First-principles data

- CoCu₇ (P6̄m2): r²SCAN net magnetization 0.26 μB/atom
- VO₂ (Pa3̄), lattice parameters set to SnO₂ values: DFT-LDA net magnetization 0.33 μB/atom
- BaSrCrNbO6 (F-43m), spins ferromagnetic: DFT-LDA net magnetization 0.30 μB/atom
- CoPtRu₆Si₈ (Pm): r²SCAN net magnetization 0.06 μB/atom
- NpI₃, isolated sheet: PBEsol+SOC net magnetization 0.92 μB/atom
- HgMnF₆ (C2/m): LAK net magnetization 0.38 μB/atom
- Ta₃NiO₈ (Cm): GGA-PBEsol net magnetization 0.15 μB/atom
- VFeCoPt (Pmmm): GGA-PBEsol (remark: doubtful) net magnetization 0.44 μB/atom
- BiMnF6 (R-3): HSE net magnetization 0.50 μB/atom
- CrNi3S4 (P-43m): GGA-PBEsol net magnetization 0.07 μB/atom
- IrTl2BiO8 (Cmmm): HSE net magnetization 0.17 μB/atom
- Mn₂GeI₆ (P3̄1m): r2SCAN+rVV10 net magnetization 1.11 μB/atom
- FePd₂Au (P4/mmm), FM configuration: DFT-LDA net magnetization 0.87 μB/atom
- β-oxygen (O), -2% (0001) biaxial strain: r²SCAN net magnetization 1.00 μB/atom
- VPd₆In (P4/mmm), 5 GPa: HSE net magnetization 0.12 μB/atom
- Mn₃Ge (P6₃/mmc), +1.6% [11̄00] uniaxial strain: r²SCAN net magnetization 1.41 μB/atom; vs measured: unstrained Mn3Ge (D0_22, I4/mmm): saturation moment per atom = 0.23 μB (298 K, composition Mn3.4Ge)
- Pd₅Ni₄ (Immm), +2% [100] uniaxial strain: EV93 net magnetization 0.53 μB/atom
- Cr₃NbHf₂N₆ (P3m1): rMGGAC net magnetization 0.62 μB/atom
- Co₁₅AgSn₄ (P4/mmm): DFT-LDA net magnetization 0.88 μB/atom
- PtNi₇ (P6̄m2), -1.2% (0001) biaxial strain: r2SCAN+rVV10 net magnetization 0.67 μB/atom
- Ta₄RhFe₃ (P4/mmm): HSE net magnetization 0.61 μB/atom
- MgMnTeO₆ (P312), 2 GPa: GGA-PBEsol (remark: not the ground state) net magnetization 0.33 μB/atom
- MnPd (P4/mmm), uniaxial ε_[001] = +1.5%, ε⊥ = 0: optB86b-vdW net magnetization 0.00 μB/atom
- CrPt₂Al₄ (R3̄m): PBEsol+SOC net magnetization 0.00 μB/atom